First-principles data

Compound, Space group, Case, Functional, Remark, Result
"Si(100) slab with HF uptake of 1.7 molecules per square nanometre, built from the bare p(2×2) surface with buckled dimers", -, "removal of one surface atom as SiF2(g), 1.18 nm² slab cell", rev-vdW-DF2//r2SCAN+rVV10, not checked against measurements; an upper bound, "lowest removal energy found among the sites, with any ligands supplied by the surface 4.97 eV"
reaction Ta((CH3)3CN)(NH2)* → Ta((CH3)3CNH)(NH)* on N-terminated ε-TaN(10-11), -, -, harmonic transition-state theory on optB88-vdW//rev-vdW-DF2, the same calculation in rev-vdW-DF2 missed its lab check on barriers, "200 °C forward rate constant, log10(k/s⁻¹) -8.5; 300 °C forward rate constant, log10(k/s⁻¹) -4.8; 400 °C forward rate constant, log10(k/s⁻¹) -2.3; 300 °C reverse rate constant, log10(k/s⁻¹) -3.4"
4H-silicon carbide, "P6_3mc, hexagonal", "pair made of interstitial O and interstitial N (O_i–N_i), 4H polytype, charge 0, spin 1/2, about Cs symmetry, nucleus: C with 1 N at 1.35 Å, 1 O at 1.36 Å and 2 Si at 1.89 Å, 1.35 Å from the atom with the most spin", r2SCAN on HSE06 geometries, this charge is never the stable one, spin-up minus spin-down electron count in the atom's Voronoi cell 0.154 electrons
(111) superlattice composed of the perovskites SrTiO3 and SrHfO3, -, "2 and 2 cation planes in turn, stress-free, space group Pc, pseudocubic axes a ≤ b ≤ c", DFT-LDA, the same calculation in r2SCAN+rVV10 missed its lab check; omits the quantum motion that keeps real SrTiO3 non-polar, soft-mode frequency along the a axis 107 cm^-1; ω_soft (E ∥ b) 94 cm^-1; soft-mode frequency along the c axis 94 cm^-1; a-axis soft-mode contribution normalized to the a-axis ionic dielectric constant 0.15; relative weight of the soft mode in the phonon part of the permittivity (E ∥ b) 0.13; proportion of the ionic dielectric response along c arising from the soft phonon 0.13
oxygen vacancy (V_O) close to the interface between amorphous Al2O3 and amorphous InGa3Zn2O8, -, "0.8 Å into the amorphous InGa3Zn2O8 from interface 2, total charge +1, reaction: H in the O vacancy → the vacancy + H on a nearby anion", HSE06 + transition-state theory with a kT/h prefactor, one path at one site in one model; not checked against measurements, "log10 k_f (k_f in s⁻¹, ZPE-corrected) at 125 °C -10.8; log10 k_f (k_f in s⁻¹, ZPE-corrected) at 400 °C -0.9; log10 of the ZPE-corrected reverse rate constant in s⁻¹ at 125 °C 3.0; log10 of the ZPE-corrected reverse rate constant in s⁻¹ at 400 °C 7.3"
antipolar Pbca HfO2 with a cation-site Al fraction of 6.25% and O-site vacancy fractions of 1.56% compensating plus 1.56% uncompensated, -, "fully relaxed Hf30Al2O62 supercell, one special quasi-random structure", DFT-LDA, not checked against measurements, smallest of the three pseudocubic lattice parameters 4.938 Å; intermediate pseudocubic lattice constant 4.968 Å; pseudocubic long-axis length 5.143 Å
wurtzite zinc oxide, -, "pair made of interstitial H and Ag at the Zn position (H_i–Ag_Zn), charge 0, Cs symmetry, atom: the defect's H, with 1 O and 1 Ag as neighbours", r2SCAN meta-GGA, -, Einstein wavenumber ν̃_E in the stiffest direction with the remaining atoms held fixed 3279 cm^-1; Einstein wavenumber along the intermediate principal axis (all other atoms fixed) 706 cm^-1; Einstein wavenumber along the softest principal axis (all other atoms fixed) 693 cm^-1
the asymmetric 51° grain boundary (7 -1 2)/(5 -3 -2) in FeB-type TiSi, -, -, RPBE, not checked against measurements; a lower structure may exist, grain boundary energy 1.39 J/m^2
molybdenum, "Im-3m, cubic", -, r2SCAN + Boltzmann transport with electron-phonon scattering, -, "electron-phonon resistivity ρ_e-ph at T = 295 K 5.30 μΩ cm; carrier mean free path of the electrons at 295 K, as the ρλ product over the electron-phonon resistivity 11.8 nm"
monolayer MoS2 capped with amorphous HfO2, -, "O vacancy (charge +2; 6.1 Å into the amorphous HfO2 from the interface; nearest its centre are O at 2.3 Å, O at 2.3 Å and O at 2.4 Å) in a stack", PBEsol on HSE06+D3(BJ) geometries, atoms' shifts narrowly missed their lab check; one small model of the interface; includes a wider rearrangement of the stack, "defect-induced O 1s core-level binding energy shift (initial-state approximation, single atom at 2.3 Å from the defect centre, lower-valued of 2 groups there) -0.25 eV; initial-state ΔBE(O 1s) due to the defect (single atom, higher ΔBE of 2 site types 2.3 Å from defect center) 0.52 eV; initial-state O 1s BE with the defect minus that without it, for one atom 2.4 Å from the defect center 0.55 eV; initial-state Hf 4f BE with the defect minus that without it, for one atom 2.4 Å from the defect center 0.73 eV; initial-state O 1s BE with the defect minus that without it, for one atom 2.5 Å from the defect center 0.40 eV; defect-induced O 1s core-level binding energy shift (initial-state approximation, single atom at 2.7 Å from the defect centre, lower-valued of 2 groups there) 0.29 eV"
α-cristobalite SiO2(101) with 4.9 Q³ silanols/nm², -, "N atom (in C8H19MoN2; bonded to C and Mo; accepting an H bond from O; one of 2 alike) of the adsorbed product of the step O-Mo(NtBu)2(NMe2)* → O-MoH(NtBu)2* + MeN=CH2 (earlier: Mo(NtBu)2(NMe2)2 binds at O-H and loses NMe2 as HNMe2), adsorbed at a surface density of 0.61 × 10¹⁴ per cm²", r2SCAN ΔSCF on r2SCAN+rVV10 geometries, not checked against measurements; the product may have lower forms, core-level N 1s binding-energy shift (relative to N bonded to C and Mo in gaseous Mo(NtBu)2(NMe2)2) 0.85 eV; initial-state part of the N 1s shift (relative to N bonded to C and Mo in gaseous Mo(NtBu)2(NMe2)2) 1.17 eV; final-state (screening) part of the N 1s shift (relative to N bonded to C and Mo in gaseous Mo(NtBu)2(NMe2)2) -0.32 eV
"Zn and Hf co-doped wurtzite GaN (16.7% and 16.7% of cation sites, respectively)", -, "(0001) growth plane, 0% biaxial strain, one quasi-random Ga32Zn8Hf8N48 simulation cell, free of domain walls", DFT (PBEsol), not checked against measurements, stiffness tensor element c11 283 GPa; stiffness tensor element c12 130 GPa; stiffness tensor element c13 112 GPa; stiffness tensor element c33 259 GPa; stiffness tensor element c44 73 GPa
orthorhombic ruthenium diboride, -, "at the r2SCAN equilibrium geometry, lattice constants ordered a < c < b", r2SCAN+SOC + Boltzmann transport with a constant mean free path, not checked against measurements, "transverse orbital magnetoresistance Δρ/ρ at Bλ = 100 T nm (averaged over three axes) 0.56 %; transverse orbital magnetoresistance Δρ/ρ at Bλ = 1000 T nm (averaged over three axes) 24 %; orbital contribution to the longitudinal magnetoresistance at Bλ = 100 T nm, averaged over x, y and z 0.12 %; orbital contribution to the longitudinal magnetoresistance at Bλ = 1000 T nm, averaged over x, y and z 4.1 %"
the gas-phase ion-pair formation e⁻ + GaMe2(SiCl3) → GaMe2⁺ + SiCl3⁻ + e⁻, -, -, ωB97M-V//ωB97X-D3(BJ), not checked against measurements, thermochemical reaction threshold ΔE(0 K) 6.00 eV
gallium arsenide, "F-43m, cubic", "1/2[1-10](111) slip, on the shuffle plane, 3% out-of-plane compression, constant-stress work term included", r2SCAN meta-GGA, not checked against measurements, "γ_us (normal relaxation only) 1376 mJ/m²; u_max/u_slip on the γ-line, with relaxation only perpendicular to the slip plane 0.5; ideal shear strength (atoms relaxed only normal to the slip plane) 11.65 GPa"
Zr(NEtMe)4 adsorbed on amorphous InGaZnO4 with 6.9 OH per nm², -, "coverage 0.43 per nm², reacted: ZrC12H33N4 (with H from the surface, on Ga and O)", HSE06-D3//r2SCAN+rVV10, "not checked against measurements; one small patch, and a learned potential made the glass; the surface is metastable, as it has a lower form; other products may be lower", energy change on reactive adsorption of the gas-phase molecule (negative if exothermic) -3.62 eV
"HfCl4 on a clean germanium (100) surface, p(2×2) reconstruction with asymmetric (buckled) dimers", -, "molecular adsorption, coverage 0.78 nm⁻²", HSE06-D3//r2SCAN+rVV10, the same calculation in r2SCAN+rVV10 missed its lab check, binding energy to the surface (negative if bound) -1.40 eV
solution reaction H2O + Sn(OH)3(OIn(OH)2(H2O)) → In(OH)3(H2O) + Sn(OH)4 (solvent: water), -, "1 M in pure H2O, no dissociation, no explicit solvent waters", LC-ωPBE-D3(BJ)/SMD//B3LYP-D4, checked against only a few measurements, reaction free energy at 25 °C -0.6 kJ mol⁻¹
2D heterojunction of monolayer MoSe2 and polar α-In2Se3-structured monolayer In2S3, -, "cells: 2×2 on √3×√3, twist: 30°, polar layer: strained to match, dipole toward MoSe2, fourfold side at the interface", HSE06 on r2SCAN+rVV10 geometries, not checked against measurements, valence band maximum relative to the vacuum above (at K in the supercell's folded zone) -5.731 eV; share of the VBM partial charge density in layer 1 from the bottom 0.00 %; share of the VBM partial charge density in layer 2 from the bottom 100 %; conduction band minimum relative to the vacuum above (at K in the supercell's folded zone) -3.802 eV; contribution of layer 1 from the bottom to the conduction band minimum 0.00 %; contribution of layer 2 from the bottom to the conduction band minimum 100 %
"one H2O molecule on free-standing monolayer 1H-WSe2 with two Se vacancies, one in each face and as close as they can be", -, -, rev-vdW-DF2 on r2SCAN+rVV10 geometries, r2SCAN+rVV10 missed its lab check on the few such cases measured; the molecule can also react with the sheet, energy of physisorption (negative if energetically favourable) -0.249 eV
gas-phase reaction Si(NMe2)3(NEt2) → Si(NMe2)2(NEt2) + NMe2, -, -, CCSD(T)//PBE0-D3(BJ), not checked against measurements, bond dissociation energy at 298 K (as an enthalpy) 416.0 kJ mol⁻¹
alpha-alumina, -, "Fe at the Al position (Fe_Al), charge -1, spin 2, about C1 symmetry, nucleus: O with 3 Al at 1.80 to 1.91 Å and 1 Fe at 2.01 Å, 2.01 Å from the atom with the most spin", DD-PBE0 on HSE06 geometries, -, "¹⁷O isotropic hyperfine coupling constant -9.22 MHz; axial component of the ¹⁷O hyperfine tensor, (A∥ − A_iso)/2 -1.97 MHz; ¹⁷O nuclear quadrupole coupling e²Qq/h 2.16 MHz; spin-up minus spin-down electron count in the atom's Voronoi cell 0.043 electrons"
2H-MoS2, P63/mmc, interstitial Zn, DD-RSH-CAM, a lower state may be missing; this method missed its lab check, (+/2+) defect level above the top of the valence band 0.58 eV; (+/2+) defect level below the bottom of the conduction band 0.89 eV; (0/+) defect level above the top of the valence band 0.89 eV; (0/+) defect level below the bottom of the conduction band 0.58 eV
Ga2O3 with an amorphous structure, -, "O atom (bonded to 3 Ga; 3.81 Å from the defect) at an O vacancy holding one H (charge -1; as H on metal; the missing O was bonded to 4 Ga; nearest metals Ga at 1.9 Å, Ga at 2.1 Å, Ga at 2.2 Å, Ga at 2.3 Å and Ga at 3.2 Å)", r2SCAN meta-GGA, "not checked against measurements; a learned potential made the glass; metals trap two of the electrons, and in HSE06 such forms are almost never as stable as charge +1; without the cell's charged background, about 0.2 eV higher per unit of positive charge; with the core hole its sign may differ", "O 1s binding energy shift in the initial-state approximation, relative to the O mean in the pristine film 0.53 eV; initial-state ΔBE(O 1s) vs. the same atom without the defect 0.26 eV"
monoclinic hafnium oxide, -, "Li at the Hf position (Li_Hf), charge -2, spin 1/2, about C1 symmetry, nucleus: Hf with 7 O at 2.03 to 2.22 Å, 2.14 Å from the atom with the most spin", DD-PBE0 on HSE06 geometries, this charge is never the stable one, spin-up minus spin-down electron count in the atom's Voronoi cell -0.012 electrons
wurtzite GaN, P63mc, "O on N's site next to interstitial F, charge +1, spin 1/2, about C1 symmetry, nucleus: F with 1 Ga at 1.84 Å, part of the defect, 2.18 Å from the atom with the most spin", r2SCAN on HSE06 geometries, this charge is never the stable one; in a test radical the isotropic part was over 25% off the all-electron value, ¹⁹F isotropic hfc constant 306 MHz; ¹⁹F dipolar hyperfine coupling T (A∥ = A_iso + 2T) 124 MHz
reaction Ti(CH3CH(CH3)O)(CH3C(CH3)O)* → Ti(CH3CH(CH3)O)* + CH3C(CH3)O* on Si-terminated C54-TiSi2(111), -, -, optB88-vdW//rev-vdW-DF2, this method puts whole depositions too far uphill, ΔE_rxn (species adsorbed separately) 0.14 eV
amorphous indium-zinc oxide (1:1 In:Zn), -, "O atom (bonded to 3 In and 1 Zn at 1.96 to 2.34 Å), quenched, defect-free, sample ID 4", r2SCAN meta-GGA, such values missed their lab check; a learned potential made the glass, electric quadrupole coupling constant C_Q of the O-17 nucleus 2.88 MHz; quadrupolar asymmetry 0.32
gaseous CClBr, -, name: bromochloromethylene, ωB97X-D3(BJ), -, d(C–Cl) 1.696 Å; d(C–Br) 1.878 Å; angle subtended at C by Br and Cl 109 degrees
"Mg and Hf co-doped wurtzite GaN (12.5% and 12.5% of cation sites, respectively)", -, "fully relaxed Ga36Mg6Hf6N48 supercell, one special quasi-random structure", r2SCAN+rVV10, not checked against measurements, unit-cell parameter a 3.256 Å; cell length c 5.195 Å
gaseous Co(triaz)2, -, "triaz: 1,3-diisopropyltriazenido", PBE0-D3(BJ), a ground state's spin is unsure, energy of the doublet relative to the quartet 21.4 kJ/mol
an extra Zn atom in amorphous In2O3, -, "charge +2, mean over cells", HSE06 on r2SCAN geometries, not checked against measurements; a learned potential made the glass; a lower path may be missing, "effective migration barrier over 10 Å, measured from the lowest site 1.92 eV"